Simulation summary

aqueous [MoO2F(OH)3]³⁻, distorted octahedral, doublet | ωB97M-V/SMD//B3LYP-D4 with no outer waters | WBO(Mo–F): 0.28 | smallest Wiberg bond order between Mo and an oxo ligand: 1.33 | max WBI(Mo–O_oxo): 1.51 | minimum molybdenum–hydroxide Wiberg bond index: 0.38 | maximum Mo–OH Wiberg bond index: 0.48